Computed values

| Compound | Space group | Case | Method | Remark | (+1/-1) CTL above the VBM [eV] | (+1/-1) CTL below the CBM [eV] |
|---|---|---|---|---|---|---|
| CaTe$_{2}$O$_{5}$ | P2$_{1}$/c | O-site F, on the 4e position, fractional coordinates 0.48, 0.61, 0.09 | r²SCAN with HSE06 band edges | further charges may be stable | 3.05 | 1.67 |